Q: What does r²SCAN on r²SCAN+rVV10 geometries give for a surface O atom (bonded to Hf, and to Hf of the adsorbate; accepting an H bond from O; level with the adsorbate-free surface's top heavy atom) beside the adsorbed product of the step O-H* + Hf(NEt2)4 → O-Hf(NEt2)3* + HNEt2 on hydroxylated monoclinic HfO$_{2}$($\bar{1}$11) surface (2.3 terminal OH/nm², 2.3 bridging OH/nm²) (surface coverage 0.76 nm⁻²) (remark: the product may have lower forms)?
A: The ground-state QTAIM charge of O is -1.25 e and the atoms-in-molecules (AIM) charge on O with the core vacancy present and its charge counted is -0.76 e.

Task: estimate the r²SCAN on r²SCAN+rVV10 geometries result for a surface O atom (bonded to 2 Zn, and to Hf of the adsorbate; 0.2 Å below the adsorbate-free surface's top heavy atom) beside the adsorbed product of the step Hf(NMe2)3* → Hf(NMe2)2* + NMe2* (earlier: Hf(NMe2)4 dissociates at its bond to NMe2) on clean wurtzite ZnO(10$\bar{1}$0) (surface coverage 0.75 nm⁻²) (remark: the product may have lower forms).
Answer: ground-state QTAIM charge of O -1.24 e and atoms-in-molecules (AIM) charge on O with the core vacancy present and its charge counted -0.77 e

Q: What does r2SCAN give for Hf on In's site next to interstitial O in bixbyite In2O3 (Ia-3) (charge -1, on the In site with 6 O at 2.13 to 2.23 Å)?
A: The Q_O (Bader, single atom at r = 1.0 Å from the defect centre) is -1.27 e, the average partial charge from Bader analysis of 3 oxygen atoms 2.1 Å away from the defect center is -1.30 e, the Q_O (Bader, single atom at r = 2.6 Å from the defect centre) is -1.33 e, the average partial charge from Bader analysis of 3 indium atoms 2.8 Å away from the defect center is 1.96 e, the Q_O (Bader, single atom at r = 3.0 Å from the defect centre) is -1.32 e and the Q_O (Bader, single atom at r = 3.2 Å from the defect centre) is -1.28 e.

Task: estimate the r²SCAN on r²SCAN+rVV10 geometries result for an O atom (in Cl3OW; bonded to W) of reacted WOCl4 (split into Cl3OW (on O and Ru) and Cl (on Ru)) on Ru(0001), with a quarter layer of O in hcp hollows (2×2) (coverage 0.99 per nm²) (remark: other products may be lower).
Answer: ground-state QTAIM charge of O -0.81 e, atoms-in-molecules (AIM) charge on O with the core vacancy present and its charge counted -0.58 e and extra electrons in the adsorbate's Bader volumes with the core hole relative to the ground state (overestimate of charge transfer) 0.85

Task: estimate the r2SCAN result for v$_\text{O}$-Al$_\text{Zr}$ in baddeleyite (zirconia) (charge -1, on the O site with 4 Zr at 2.15 to 2.27 Å, atom: O with 1 Al at 1.99 Å and 3 Zr at 2.16 to 2.56 Å, 2.0 Å from the defect) (remark: the vacancy's electrons may be shared out unevenly).
Answer: O Bader charge q (ground state) -1.47 e and Δq$_{Bader}$(O) relative to the pristine bulk -0.11 e

Q: What does r²SCAN on r²SCAN+rVV10 geometries give for a surface O atom (bonded to Ti, and to Mo of the adsorbate; 1.1 Å above the adsorbate-free surface's top heavy atom) beside the adsorbed product of the step MoO2Cl* → MoO2* + Cl* (earlier: MoO2Cl2 dissociates at its bond to Cl) on clean (101) face of TiO$_{2}$ in the anatase structure (surface coverage 0.86 nm⁻²) (remark: the product may have lower forms)?
A: The ground-state QTAIM charge of O is -1.00 e and the atoms-in-molecules (AIM) charge on O with the core vacancy present and its charge counted is -0.66 e.

Q: What does r²SCAN on r²SCAN+rVV10 geometries give for an O atom (bonded to C and Hf; one of 2 alike) of intact adsorbed Hf(OMe)4 on dried amorphous SiO$_{2}$ surface with strained, exposed Si and a free OH density of 1.4 nm⁻² (surface coverage 0.69 nm⁻²) (remark: one small patch, and a learned potential made the glass; the surface is metastable, as it has a lower form; at best metastable, as a reacted form is lower)?
A: The ground-state QTAIM charge of O is -1.20 e, the atoms-in-molecules (AIM) charge on O with the core vacancy present and its charge counted is -0.69 e, the extra electrons in the adsorbate's Bader volumes with the core hole relative to the ground state (overestimate of charge transfer) is 0.12 and the max–min spread in initial-state O 1s chemical shifts among like atoms is 0.13 eV.

Q: What does r2SCAN give for Mo$_\text{i}$ in α-alumina (No. 167) (net charge 0 e)?
A: The average partial charge from Bader analysis of 6 oxygen atoms 2.2 Å away from the defect center is -1.65 e, the average partial charge from Bader analysis of 2 aluminum atoms 2.2 Å away from the defect center is 2.42 e, the average partial charge from Bader analysis of 6 aluminum atoms 2.8 Å away from the defect center is 2.51 e, the Q_O (Bader, single atom at r = 3.3 Å from the defect centre) is -1.67 e, the average partial charge from Bader analysis of 6 oxygen atoms 3.6 Å away from the defect center is -1.67 e and the average partial charge from Bader analysis of 2 aluminum atoms 4.7 Å away from the defect center is 2.50 e.

Task: estimate the r2SCAN result for v$_\text{Zn}$-Sn$_\text{In}$ in InGaZnO$_{4}$ (IGZO) (No. 10) (Ga/Zn row ordering, q = -1, In site with 6 In–O bonds of 2.17–2.23 Å).
Answer: Q_O (Bader, single atom at r = 1.0 Å from the defect centre) -1.22 e, Q_O (Bader, single atom at r = 2.2 Å from the defect centre) -1.27 e, average partial charge from Bader analysis of 2 oxygen atoms 2.5 Å away from the defect center -1.30 e, Q_In (Bader, single atom at r = 2.9 Å from the defect centre) 1.93 e, Q_Zn (Bader, single atom at r = 2.9 Å from the defect centre) 1.33 e and Q_O (Bader, single atom at r = 3.0 Å from the defect centre) -1.29 e

Q: What does r²SCAN on r²SCAN+rVV10 geometries give for a surface O atom (bonded to 3 Mo, and to Al of the adsorbate; 0.2 Å above the adsorbate-free surface's top heavy atom) beside intact adsorbed AlMe2Cl on Mo(110) with half a monolayer of O adsorbed at three-fold hollows in a (2×1) pattern (surface coverage 0.89 nm⁻²) (remark: at best metastable, as a reacted form is lower)?
A: The ground-state QTAIM charge of O is -1.35 e and the atoms-in-molecules (AIM) charge on O with the core vacancy present and its charge counted is -0.88 e.

Task: estimate the r²SCAN on r²SCAN+rVV10 geometries result for an O atom (bonded to C; one of 2 alike) of intact adsorbed W(CO)6 on bare, unpassivated (110) RuAl (surface coverage 1.00 nm⁻²) (remark: at best metastable, as a reacted form is lower).
Answer: ground-state QTAIM charge of O -1.11 e

Task: estimate the r2SCAN result for an O atom (bonded to 2 Al at 1.69 to 1.72 Å with an angle of 141°; 2.5 Å from the defect's centre; 2.6 Å into the amorphous Al2O3 from the electrode's outer plane) at a Mo vacancy (0.3 Å outside the electrode's outer plane) in a stack of Mo(110)/amorphous Al$_{2}$O$_{3}$/Mo(110) with an excess of 6.2 O atoms nm⁻² (remark: one small model of the interface; the stack has a lower, rebuilt form).
Answer: ground-state QTAIM charge of O -1.68 e and change in the atom's electron count on creating its core hole, for bands within about 1 eV of the Fermi level 0.00